First-principles data

IrCo2 (P-3m1), neutral H interstitial, 27-atom cell by DFT (PBEsol) (remark: not the ground state) => maximum host-atom displacement Δr_max 0.041 Å
TiP (P63/mmc), neutral H interstitial, 32-atom cell by DFT (PBEsol) => maximum host-atom displacement Δr_max 0.166 Å
Cu2HfP2 (P-3m1, no. 164), Cu_i^× center, 30-atom simulation cell by DFT (r2SCAN) => maximum host-atom displacement Δr_max 0.106 Å
Ga4AsPSb2 (Pm, no. 6), P_i^× center, 32-atom simulation cell by DFT (r2SCAN) => maximum host-atom displacement Δr_max 1.435 Å
CsCl-type ruthenium monosilicide (Pm-3m, no. 221), C_i^× center, 32-atom simulation cell by DFT (PBEsol) => maximum host-atom displacement Δr_max 0.332 Å
ThAl2 (P6/mmm), neutral Th interstitial, 36-atom cell by DFT (r2SCAN) => maximum host-atom displacement Δr_max 0.895 Å
nickel sulphide (P-3m1, no. 164), N_i^× center, 36-atom simulation cell by DFT (PBE) => maximum host-atom displacement Δr_max 0.738 Å
ordered Ga0.6Al0.4P (Cm, no. 8), Ga_i^× center, 30-atom simulation cell by DFT (PBE) => maximum host-atom displacement Δr_max 0.206 Å
Si3Ge2Sn (Imm2), neutral H interstitial, 30-atom cell by DFT (PBEsol) => maximum host-atom displacement Δr_max 0.551 Å
beta-mercury(II) sulfide, Hg_i^× center, 32-atom simulation cell by DFT (PBEsol) => maximum host-atom displacement Δr_max 1.409 Å
cubic BaCl2 (Fm-3m), neutral Cu interstitial, 24-atom cell by DFT (PBE) => maximum host-atom displacement Δr_max 0.083 Å
WMoS2Te2 (P-6m2, no. 187), H_i^× center, 24-atom simulation cell by rev-vdW-DF2 => maximum host-atom displacement Δr_max 0.044 Å
ScAu3 (P63/mmc), neutral Au interstitial, 24-atom cell by DFT (PBE) => maximum host-atom displacement Δr_max 0.618 Å
ST12 germanium, H_i^× center, 24-atom simulation cell by DFT (PBE) => maximum host-atom displacement Δr_max 0.623 Å
ordered MoSi0.5Ge1.5 (Pmc21, no. 26), Ge_i^× center, 24-atom simulation cell by DFT (PBEsol) => maximum host-atom displacement Δr_max 2.048 Å
LiBiTi2O6 (Pm, no. 6), V_O^× center (next to 2 Ti), 30-atom simulation cell by DFT (PBE) => maximum host-atom displacement Δr_max 0.400 Å
ordered In0.5Al0.5N (R-3m, no. 166), Li_i^× center, biaxially strained by -0.5% in the (0001) plane (ordered-cell indices), supercell of 28 atoms by DFT (PBEsol) => maximum host-atom displacement Δr_max 0.252 Å
K2TaNbO6 (P4/mmm, no. 123), H_i^× center, 30-atom simulation cell by DFT (PBEsol) => maximum host-atom displacement Δr_max 0.184 Å
TaRuN (P4/nmm, no. 129), V_Ru^× center, 24-atom simulation cell by DFT (PBE) => maximum host-atom displacement Δr_max 0.077 Å
AuCrS2 (R-3m, no. 166), H_i^× center, 32-atom simulation cell by DFT (PBEsol) => maximum host-atom displacement Δr_max 0.178 Å
bcc molybdenum, N_i^× center, 32-atom simulation cell by DFT (PBEsol) => maximum host-atom displacement Δr_max 0.360 Å
Hf3Ge3N8 (R3), neutral H interstitial, 28-atom cell by DFT (PBEsol) => maximum host-atom displacement Δr_max 0.175 Å
LaPd2As2 (I4/mmm, no. 139), La_i^× center, 25-atom simulation cell by DFT (PBE) => maximum host-atom displacement Δr_max 2.191 Å
HfZr2TiO8 (I-4, no. 82), Cu_i^× center, 24-atom simulation cell by DFT (PBEsol) => maximum host-atom displacement Δr_max 0.228 Å